r2SCAN+rVV10//rev-vdW-DF2 gives the reaction MoCpN* → MoN* + (Cp)* on Mo(111) (remark: this method puts whole depositions too far uphill) an energy of reaction with all species adsorbed separately of 0.46 eV.

r2SCAN+rVV10//rev-vdW-DF2 predicts that the AlH(CH3)2* + TiF4* ⟶ AlH(CH3)2F* + TiF3* step at the Al-terminated γ-TiAl (110) slab (remark: this method puts whole depositions too far uphill; the energy of spin polarization is rev-vdW-DF2's; the slab's lower magnetic state isn't used) has an energy of reaction with all species adsorbed separately of 0.78 eV.